formula, functional, remark, segregation energy referenced to the solute's lowest-energy site in bulk Mo (negative values favor segregation) [eV]
Ti diffusion along the Σ3 (110) twist grain boundary in bcc Mo, DFT (r2SCAN), this method missed its lab check, 0.15